{"formula": "LuCo3B2", "sg": "P6/mmm", "case": "on the lattice of ScCo3B2", "xc": "GGA-PBE", "magnetization M [Bohr magnetons per atom]": 0.0}
{"formula": "CSi7", "sg": "Amm2", "case": "-0.5% [010] uniaxial strain", "xc": "GGA-PBE", "density of states within about 0.2 eV of the Fermi energy [states/eV per atom]": 0.090}
{"formula": "C3SiSn4", "sg": "P3m1", "xc": "MACE-MPA-0 (machine-learned potential)", "ΔH_f [eV per atom]": 1.0}
{"formula": "Ti2NbN3", "sg": "Immm", "case": "-1% biaxial strain in the (100) plane", "xc": "GGA-PBE", "remark": "doubtful: the cell may not be fully relaxed", "average nearest-neighbor distance [Å]": 2.120, "minimum distance from N to its nearest neighbors [Å]": 2.113, "longest center-to-vertex distance in the N coordination polyhedron [Å]": 2.197}
{"formula": "WMo3S8", "sg": "P-6m2", "case": "-1% biaxial strain in the (0001) plane", "xc": "PBE+D3(BJ)", "length of lattice vector a [Å]": 3.118, "length of lattice vector c [Å]": 24.25, "mass density [g/cm3]": 5.922, "average nearest-neighbor distance [Å]": 2.394, "minimum distance from S to its nearest neighbors [Å]": 2.392, "longest center-to-vertex distance in the S coordination polyhedron [Å]": 2.400}
{"formula": "Al3As2Sb", "sg": "P3m1", "case": "+0.75% [0001] uniaxial strain", "xc": "r2SCAN+D3(BJ)", "strain-induced change in total energy [meV per atom]": 0.548, "σ_uniaxial (tensile > 0) [GPa]": 0.950}
{"formula": "titanium orthosilicate", "sg": "C2", "case": "+1.5% (001) biaxial strain", "xc": "rigid-ion Morse (force field)", "average volume per atom [Å3/atom]": 20}
{"formula": "C5GeSi5Sn", "sg": "P3m1", "case": "+1% (0001) biaxial strain, out-of-plane dimension fixed", "xc": "GFN1-xTB (tight binding)", "density of states within about 0.4 eV of the Fermi energy [states/eV per atom]": 0.069, "strain-induced change in total energy [meV per atom]": 3.280, "direction-averaged in-plane stress σ_ip (positive for tension) [GPa]": 3.885}
{"formula": "Ga4SSe3", "case": "isolated sheet, +1% equibiaxial in-plane strain", "xc": "SCAN", "effective mass of electrons [mₑ]": 0.21}
{"formula": "litharge (lead monoxide)", "xc": "r2SCAN+rVV10", "ΔH_f [eV per atom]": -1.3, "experimental value": "formation enthalpy = -219 kJ/mol, or -1.13 eV/atom (α, tetragonal)"}
{"formula": "YMO", "sg": "R3", "xc": "revPBE", "remark": "not the ground state; doubtful: it includes the strain energy of another functional's geometry", "ΔH_f [eV per atom]": -2.6}
{"formula": "NiAs2", "sg": "Pnnm", "case": "on the lattice of CuAs2", "xc": "DFT-LDA", "theoretical energy band gap [eV]": 0.0, "experimental value": "unstrained NiAs2 (β, rammelsbergite, marcasite type, Pnnm): band gap = 0.05 eV (ceramic, approximate thermal gap from 400-500 K data, sintered sample, resistivity versus temperature)"}
{"formula": "GeSn3", "sg": "P-4m2", "xc": "GGA-PBEsol", "remark": "doubtful", "density of states within about 0.2 eV of the Fermi energy [states/eV per atom]": 0.102}
{"formula": "Mg2O3Zn", "sg": "I4/mmm", "xc": "GW (G0W0@PBEsol)", "theoretical energy band gap [eV]": 4.4}
{"formula": "SSeTe2Zn4", "sg": "P3m1", "xc": "PET-OMat-S (machine-learned potential)", "modulus of rigidity (Hill average) [GPa]": 23.51, "E_VRH [GPa]": 60.97, "single-crystal elastic constant C11 [GPa]": 82.09, "single-crystal elastic constant C12 [GPa]": 37.25, "single-crystal elastic constant C13 [GPa]": 27.65, "single-crystal elastic constant C33 [GPa]": 100.0}
{"formula": "CdO8Sc4Zn", "sg": "F-43m", "case": "+4.5% shear, axes [110] and [001]", "xc": "PET-OMAD-S+D3(BJ) (machine-learned potential)", "strain-induced change in total energy [meV per atom]": 5.811, "shearing stress (τ) [GPa]": 3.425}